Computed values

Crystal	Space group	Case	Method	Remark	Result
orthorhombic LaGaO₃	Pnma, no. 62	Ba dopant on a La site (Ba_La), 1/8 substitution	RS-DDH	doubtful: the run may have ended in a false, metastable or unconverged electronic or spin state	calculated HOMO-LUMO gap 0.000 eV; highest spin moment of any atom 0.089 Bohr magnetons
In₈BiAs₉	P1, no. 1	dopants close together	DFT-PBEsol	-	calculated HOMO-LUMO gap 0.000 eV
BaSi₂	P4₃32, no. 212	Ta dopant on a Ba site (Ta_Ba), doped with 12.5% tantalum	DFT-HSE06	-	calculated HOMO-LUMO gap 0.000 eV
Al₈AsSb₇	P3m1, no. 156	Sn dopant on a Sb site (Sn_Sb) (site 2 of 7), 1/21 substitution	DFT-PBEsol	-	calculated HOMO-LUMO gap 0.000 eV
CdSiP₂	I4̄2d, no. 122	vanadium dopant on a Cd site, 1/10 substitution	DFT-HSE06	-	calculated HOMO-LUMO gap 1.325 eV; net spin magnetic moment per cell 3 Bohr magnetons; highest spin moment of any atom 2.481 Bohr magnetons
Ga3AlAs2Sb2	Cmm2	-	AM05	-	calculated HOMO-LUMO gap 0.113 eV
HfSe₃	P2₁/m, no. 11	Pb dopant on a Se site (Pb_Se) (site 2 of 3), 1/24 substitution	DFT-HSE06	-	calculated HOMO-LUMO gap 0.000 eV
MnCr₂GeS₆	R3, no. 146	-	DFT-HSE06	-	calculated HOMO-LUMO gap 1.043 eV; highest spin moment of any atom 4.455 Bohr magnetons
cubic BaSnO₃	-	Cr dopant on a Sn site (Cr_Sn), 1/8 substitution	DFT-HSE06	-	calculated HOMO-LUMO gap 2.243 eV; net spin magnetic moment per cell 2 Bohr magnetons; highest spin moment of any atom 2.050 Bohr magnetons
Fr₄IrO₄	C2/m, no. 12	neutral Ir vacancy defect (Vac_Ir), 36 atoms per supercell	PBE0	not the ground state	calculated HOMO-LUMO gap 0.531 eV; net spin magnetic moment per cell 7 Bohr magnetons; highest spin moment of any atom 0.988 Bohr magnetons
Ga₅AlAs₃Sb₃	P3m1, no. 156	neutral Al on the Sb site (Al_Sb) (next to 1 Al and 3 Ga), 48 atoms per supercell	DFT-PBEsol	-	calculated HOMO-LUMO gap 0.000 eV
2H-YCuO2	P63/mmc	Ta substituting for Y, 25% Ta	DFT-HSE06	-	calculated HOMO-LUMO gap 0.812 eV; net spin magnetic moment per cell 0.000 Bohr magnetons; highest spin moment of any atom 0.001 Bohr magnetons